bare W(110), H2 adsorbed on a full inhibitor layer of diethyl sulfide (bound by Et2S → C2H5S* + C2H5*; 2.7 per nm²), 1.48 nm² cell, gas at 10 Pa / transition-state theory on optB88-vdW//r2SCAN+rVV10 (remark: r2SCAN+rVV10 missed its lab check on layers' densities and losses; the reference surface relaxed to a lower form) / log10 of the equilibrium fractional coverage by the intact molecule, ignoring reactions (250 °C): -5.8
non-crystalline HfO$_{2}$ with 6.7 surface OH groups per square nanometer, trimethylindium adsorbed on a full inhibitor layer of aniline (bound by aniline + OH* → C6H6N* + H2O; 4.2 per nm²), in-plane cell area 1.19 nm², pressure of the gas 10 Pa / transition-state theory on r2SCAN+rVV10 (remark: not checked against measurements; one patch of a glass that a learned potential made; with estimated vibrations) / log10 of the equilibrium fractional coverage by the intact molecule, ignoring reactions (250 °C): -6.7